Q: What does MACE-MPA-0 (machine-learned potential) give for substitutional tantalum on the tin site (Ta(Sn)) in tetragonal MnSn2 [I4/mcm] (1 in 16)?
A: The substitution energy E_sub is 0.7 eV.

Q: What does PET-OMAD-S (machine-learned potential) give for Y substituting for Hf (4-fold site) in Hf6PdAs2 [P31m] (1 in 18)?
A: The substitution energy E_sub is 0.5 eV.

Q: What does HSE06 hybrid DFT give for substitutional arsenic on the phosphorus site (As(P)) (6-fold site) in hexagonal MgFe6P4 [P-6m2] (1 in 12) (remark: doubtful: it includes the strain energy of another functional's geometry)?
A: The substitution energy E_sub is 1.0 eV.

Q: What does r2SCAN meta-GGA give for substitutional zinc on the magnesium site (Zn(Mg)) (site 5 of 5) in monoclinic Mg5In [C2] (1 in 50)?
A: The substitution energy E_sub is 0.2 eV.

Q: What does r2SCAN meta-GGA give for Nb substituting for Pd in PdSe2 [Pa-3] (1 in 8) (remark: doubtful)?
A: The substitution energy E_sub is -0.7 eV.

Q: What does rVV10 give for substitutional phosphorus on the sulfur site (P(S)) (site 1 of 2) in monoclinic ordered PtS0.5SeTe0.5 [Cm] (1 in 6)?
A: The substitution energy E_sub is 0.4 eV.

Q: What does MACE-MPA-0 (machine-learned potential) give for Hg substituting for Sb in Sn2InSbTe5 [P21] (1 in 4) (remark: doubtful: it includes the strain energy of another functional's geometry)?
A: The substitution energy E_sub is 0.4 eV.

Task: estimate the r²SCAN+rVV10 result for substitutional lithium on the tin site (Li(Sn)) in trigonal SnB2O3F2 [P31m] (1 in 8).
Answer: substitution energy E_sub 0.0 eV